First-principles data

## Si0.5Ge0.5(100)-(2×1), with one H on each dimer atom, C atom (in C2H5; bonded to 2 H and C, and to Si of the surface) of reacted C2H4 (turned into C2H5 (with H from the slab, on Si)), coverage 0.82 per nm²
PBEsol ΔSCF on r²SCAN+rVV10 geometries results
remark: one random arrangement of the alloy; other products may be lower
binding energy E_b of the carbon 1s level with respect to the vacuum level of the surface without adsorbates (calibrated to one measured line): 288.83 eV

## OH/H-terminated Si(100)-(2×1) (one of each per dimer, all OH on the same side of the dimer row), C atom (in C7H6O; bonded to H, O and C, and to Si of the surface) of reacted benzaldehyde (inserted into a surface Si-Si bond), coverage 0.85 per nm²
HSE06 ΔSCF on r²SCAN+rVV10 geometries results
remark: its lab check passed, but had no case like this; other products may be lower
binding energy E_b of the carbon 1s level with respect to the vacuum level of the surface without adsorbates (calibrated to one measured line): 290.25 eV

## clean (110)-oriented NiAl surface, C atom (bonded to 2 O and C) of intact adsorbed EtCOOH, coverage 1.08 per nm²
r²SCAN ΔSCF on r²SCAN+rVV10 geometries results
remark: its lab check passed, but had no case like this
C 1s core-level binding energy (CLBE, Fermi-level reference, aligned to one measured peak): 287.79 eV

## clean Rh(111), C atom (bonded to 3 H and N; one of 8 alike) of intact adsorbed Zr(NMe2)4, coverage 1.01 per nm²
PBEsol ΔSCF on r²SCAN+rVV10 geometries results
remark: its lab check passed, but had no case like this
C 1s core-level binding energy (CLBE, Fermi-level reference, aligned to one measured peak): 285.25 eV

## bare Mo(110), C atom (bonded to H, 2 C and Mo; one of 6 alike) of intact adsorbed Mo(C6H6)2, coverage 0.89 per nm²
RPBE ΔSCF on r²SCAN+rVV10 geometries results
remark: its lab check passed, but had no case like this; partly dissociated, with a bond stretched by over 18%; at best metastable, as a reacted form is lower
C 1s core-level binding energy (CLBE, Fermi-level reference, aligned to one measured peak): 284.59 eV

## α-cristobalite SiO2 (101) with a trimethylsiloxy grafting density of 2.4 nm⁻² and a surface OH density of 2.4 nm⁻², C atom (in a molecule with no bond to the surface; bonded to H and 2 C) of intact adsorbed acetylacetone (enol), coverage 0.61 per nm²
HSE06 ΔSCF on r²SCAN+rVV10 geometries results
remark: its lab check passed, but had no case like this; one of several forms of this termination; at best metastable, as a reacted form is lower
binding energy E_b of the carbon 1s level with respect to the vacuum level of the surface without adsorbates (calibrated to one measured line): 289.83 eV

## Ir(111)-(2×2) with 0.25 ML of O in fcc sites, C atom (bonded to 3 H and O) of intact adsorbed SiMe3(OMe), coverage 0.98 per nm²
RPBE ΔSCF on r²SCAN+rVV10 geometries results
remark: its lab check passed, but had no case like this; a bond of the surface opens
C 1s core-level binding energy (CLBE, Fermi-level reference, aligned to one measured peak): 285.57 eV

## (0001) face of ruthenium with 25% of its hcp hollows filled by oxygen in a 2×2 superstructure, C atom (in C3H9Si; bonded to 3 H and Si; one of 3 alike) of reacted SiMe3Cl (split into C3H9Si (on O) and Cl (on Ru)), coverage 0.99 per nm²
RPBE ΔSCF on r²SCAN+rVV10 geometries results
remark: its lab check passed, but had no case like this; other products may be lower
C 1s core-level binding energy (CLBE, Fermi-level reference, aligned to one measured peak): 283.95 eV

## amorphous Al2O3 with a surface OH density of 7.2 nm⁻², C atom (bonded to 3 H and C) of intact adsorbed HNEtMe, coverage 0.90 per nm²
PBEsol ΔSCF on r²SCAN+rVV10 geometries results
remark: one small patch, and a learned potential made the glass; the surface is metastable, as it has a lower form
binding energy E_b of the carbon 1s level with respect to the vacuum level of the surface without adsorbates (calibrated to one measured line): 290.58 eV

## gaseous pivalic acid (tBuCOOH), C atom (bonded to 3 H and C; one of 3 alike), isolated molecule
RPBE ΔSCF on r²SCAN+rVV10 geometries results
C 1s core-electron binding energy (CEBE) relative to vacuum after calibration to a single measured line: 290.63 eV
C 1s XPS peak shift in binding energy, referenced to C with 4 bonded H neighbours in CH4 vapour: -0.21 eV

## aminated monoclinic HfO2(001) (bridging NH2: 3.8 nm⁻², bridging OH: 3.8 nm⁻²), C atom (in C5H7O2; bonded to O and 2 C; one of 2 alike) of reacted acetylacetone (enol) (split into C5H7O2 (on Hf) and H (on N)), coverage 0.95 per nm²
PBEsol ΔSCF on r²SCAN+rVV10 geometries results
remark: its lab check passed, but had no case like this; the surface is metastable, as it has a lower form; other products may be lower; less sure, as electrons probably drifted into a level that the hole pulls down
binding energy E_b of the carbon 1s level with respect to the vacuum level of the surface without adsorbates (calibrated to one measured line): 291.75 eV

## clean (110)-oriented RuAl surface, C atom (bonded to H, 2 C and Ru; one of 8 alike) of intact adsorbed RuCp2, coverage 1.00 per nm²
PBEsol ΔSCF on r²SCAN+rVV10 geometries results
remark: its lab check passed, but had no case like this; at best metastable, as a reacted form is lower; the hole is probably overscreened in this small cell; a charge-transfer final state, so the main line may lie higher
C 1s core-level binding energy (CLBE, Fermi-level reference, aligned to one measured peak): 285.33 eV

## hydroxylated monoclinic ZrO2(-111), with 4.5 bridging OH per nm², C atom (in C9H17N2O3Zr; bonded to H, 2 C and Zr; C-C 1.39 to 1.41 Å, C-Zr 2.55 Å) of the adsorbed product of the step O-Zr(C5H5)(NMe2)2* + O3 → O-Zr(NMe2)2(C5H5O3)* (earlier: ZrCp(NMe2)3 binds at O-H and loses NMe2 as HNMe2), coverage 0.75 per nm²
r²SCAN ΔSCF on r²SCAN+rVV10 geometries results
remark: its lab check passed, but had no case like this; the product may have lower forms
binding energy E_b of the carbon 1s level with respect to the vacuum level of the surface without adsorbates (calibrated to one measured line): 289.67 eV

## gaseous (cyclopentadienyl)tris(dimethylamido)hafnium (HfCp(NMe2)3), C atom (bonded to 3 H and N; one of 6 alike), isolated molecule
HSE06 ΔSCF on r²SCAN+rVV10 geometries results
remark: its lab check passed, but lacked some of these elements
C 1s core-electron binding energy (CEBE) relative to vacuum after calibration to a single measured line: 290.76 eV
C 1s XPS peak shift in binding energy, referenced to C with 4 bonded H neighbours in CH4 vapour: -0.08 eV

## clean (10-10)-oriented AlN surface, C atom (bonded to 3 H and Si; one of 3 alike) of intact adsorbed SiMe3(NMe2), coverage 1.08 per nm²
r²SCAN ΔSCF on r²SCAN+rVV10 geometries results
remark: its lab check passed, but had no case like this; at best metastable, as a reacted form is lower
binding energy E_b of the carbon 1s level with respect to the vacuum level of the surface without adsorbates (calibrated to one measured line): 289.17 eV

## bare GaN(10-10), C atom (in C3H9Si; bonded to 3 H and Si; C-Si 1.86 Å; one of 2 alike) of the adsorbed product of the step SiMe3(NMe2) → SiMe3* + NMe2*, coverage 1.01 per nm²
PBEsol ΔSCF on r²SCAN+rVV10 geometries results
remark: its lab check passed, but had no case like this; the product may have lower forms
binding energy E_b of the carbon 1s level with respect to the vacuum level of the surface without adsorbates (calibrated to one measured line): 288.67 eV

## bare (010) surface of NiSi (space group Pnma, b < a and b < c), C atom (bonded to H, N and C, and to Si of the surface) of intact adsorbed pyridine, coverage 0.89 per nm²
RPBE ΔSCF on r²SCAN+rVV10 geometries results
remark: its lab check passed, but had no case like this; the thin slab distorts; the surface is metastable, as it has a lower form
C 1s core-level binding energy (CLBE, Fermi-level reference, aligned to one measured peak): 285.22 eV

## clean Pt(111), C atom (in C3H9Si; bonded to 3 H and Si; one of 3 alike) of the adsorbed product of the step SiMe3(NMe2) → SiMe3* + NMe2*, coverage 0.94 per nm²
RPBE ΔSCF on r²SCAN+rVV10 geometries results
remark: its lab check passed, but had no case like this; the program warned about the relaxation's electronic state; the product may have lower forms
C 1s core-level binding energy (CLBE, Fermi-level reference, aligned to one measured peak): 283.20 eV

## beta-Si3N4 (0001) (clean surface), C atom (bonded to 3 H and C) of intact adsorbed acetic acid, coverage 0.67 per nm²
r²SCAN ΔSCF on r²SCAN+rVV10 geometries results
remark: its lab check passed, but had no case like this; the surface is metastable, as it has a lower form; at best metastable, as a reacted form is lower
binding energy E_b of the carbon 1s level with respect to the vacuum level of the surface without adsorbates (calibrated to one measured line): 290.40 eV

## clean Cu(111), C atom (bonded to 3 H and O; one of 3 alike) of intact adsorbed Si(nPr)(OMe)3, coverage 0.67 per nm²
r²SCAN ΔSCF on r²SCAN+rVV10 geometries results
remark: its lab check passed, but had no case like this
C 1s core-level binding energy (CLBE, Fermi-level reference, aligned to one measured peak): 286.59 eV

## gaseous imidazole, C atom (bonded to H and 2 N), isolated molecule
PBEsol ΔSCF on r²SCAN+rVV10 geometries results
C 1s core-electron binding energy (CEBE) relative to vacuum after calibration to a single measured line: 291.95 eV
C 1s XPS peak shift in binding energy, referenced to C with 4 bonded H neighbours in CH4 vapour: 1.11 eV

## clean Co(0001), C atom (in CH3; bonded to 3 H, and to 3 Co of the surface; one of 2 alike) of reacted InMe3 (split into CH3In (on Co) and 2 × CH3 (on Co)), coverage 1.19 per nm²
PBEsol ΔSCF on r²SCAN+rVV10 geometries results
remark: its lab check passed, but had no case like this; other products may be lower
C 1s core-level binding energy (CLBE, Fermi-level reference, aligned to one measured peak): 284.01 eV

## bare Ge(100), with buckled dimers (p(2×2)), C atom (in C9H24HfN3; bonded to 2 H, N and C; one of 3 alike) of the adsorbed product of the step Hf(NEtMe)4 → Hf(NEtMe)3* + NEtMe*, coverage 0.78 per nm²
r²SCAN ΔSCF on r²SCAN+rVV10 geometries results
remark: its lab check passed, but had no case like this; the product may have lower forms
binding energy E_b of the carbon 1s level with respect to the vacuum level of the surface without adsorbates (calibrated to one measured line): 290.80 eV

## 4H-SiC(0001) surface whose top silicon atoms each carry one chemisorbed OH, C atom (in C6H18HfN3; bonded to 3 H and N; one of 6 alike) of the adsorbed product of the step O-H* + Hf(NMe2)4 → O-Hf(NMe2)3* + HNMe2, coverage 1.02 per nm²
HSE06 ΔSCF on r²SCAN+rVV10 geometries results
remark: its lab check passed, but had no case like this; an idealized termination; the product may have lower forms
binding energy E_b of the carbon 1s level with respect to the vacuum level of the surface without adsorbates (calibrated to one measured line): 290.03 eV
ΔE_B(C 1s) relative to the substrate line: 2.18 eV

## gaseous 3-hexyne, C atom (bonded to 2 H and 2 C; one of 2 alike), isolated molecule
PBEsol ΔSCF on r²SCAN+rVV10 geometries results
C 1s core-electron binding energy (CEBE) relative to vacuum after calibration to a single measured line: 291.29 eV
C 1s XPS peak shift in binding energy, referenced to C with 4 bonded H neighbours in CH4 vapour: 0.45 eV

## pristine surface of amorphous InGaZnO4, C atom (bonded to 3 H and In; C-In 2.16 Å) of intact adsorbed (3-dimethylaminopropyl)dimethylindium, coverage 0.86 per nm²
r²SCAN ΔSCF on r²SCAN+rVV10 geometries results
remark: its lab check passed, but had no case like this; one small patch, and a learned potential made the glass; partly dissociated, with a bond stretched by over 18%; at best metastable, as a reacted form is lower
binding energy E_b of the carbon 1s level with respect to the vacuum level of the surface without adsorbates (calibrated to one measured line): 290.11 eV

## clean W(110), C atom (in C10H10Hf; bonded to H and 2 C, and to 2 W of the surface; one of 2 alike) of reacted HfCp2Me2 (split into C10H10Hf (on W) and 2 × CH3 (on W)), coverage 0.88 per nm²
r²SCAN ΔSCF on r²SCAN+rVV10 geometries results
remark: its lab check passed, but had no case like this; other products may be lower
C 1s core-level binding energy (CLBE, Fermi-level reference, aligned to one measured peak): 284.51 eV

## gaseous tricarbonyl(methylcyclopentadienyl)manganese (Mn(MeCp)(CO)3), C atom (bonded to 3 C and Mn), isolated molecule
RPBE ΔSCF on r²SCAN+rVV10 geometries results
remark: its lab check passed, but lacked some of these elements
C 1s core-electron binding energy (CEBE) relative to vacuum after calibration to a single measured line: 291.18 eV
C 1s XPS peak shift in binding energy, referenced to C with 4 bonded H neighbours in CH4 vapour: 0.34 eV

## gaseous triethylindium (InEt3), C atom (bonded to 3 H and C; one of 3 alike), isolated molecule
HSE06 ΔSCF on r²SCAN+rVV10 geometries results
remark: its lab check passed, but lacked some of these elements
C 1s core-electron binding energy (CEBE) relative to vacuum after calibration to a single measured line: 290.27 eV
C 1s XPS peak shift in binding energy, referenced to C with 4 bonded H neighbours in CH4 vapour: -0.57 eV

## gaseous (cyclopentadienyl)tris(dimethylamido)zirconium (ZrCp(NMe2)3), C atom (bonded to H, 2 C and Zr; one of 5 alike), isolated molecule
PBEsol ΔSCF on r²SCAN+rVV10 geometries results
remark: its lab check passed, but lacked some of these elements
C 1s core-electron binding energy (CEBE) relative to vacuum after calibration to a single measured line: 289.90 eV
C 1s XPS peak shift in binding energy, referenced to C with 4 bonded H neighbours in CH4 vapour: -0.94 eV

## gaseous chlorodiethylaluminium (AlEt2Cl), C atom (bonded to 3 H and C; one of 2 alike), isolated molecule
r²SCAN ΔSCF on r²SCAN+rVV10 geometries results
remark: its lab check passed, but lacked some of these elements
C 1s core-electron binding energy (CEBE) relative to vacuum after calibration to a single measured line: 290.53 eV
C 1s XPS peak shift in binding energy, referenced to C with 4 bonded H neighbours in CH4 vapour: -0.31 eV
C 1s CLS in the initial-state approximation, relative to C bonded to 4 H in an isolated CH4 molecule: 0.34 eV
final-state relaxation contribution to the C 1s chemical shift from carbon bonded to 4 hydrogen atoms in the free CH4 molecule: -0.65 eV